{"formula": "B20 ruthenium monosilicide", "case": "Pd at an interstitial site (Pd_{i})", "xc": "hybrid DFT (HSE06)", "remark": "this charge state isn't settled", "shortest Pd–Si bond length, q = +2 [angstrom]": 2.14, "shortest Pd–Si bond length, q = +1 [angstrom]": 2.13, "shortest Pd–Si bond length, q = -2 [angstrom]": 2.13}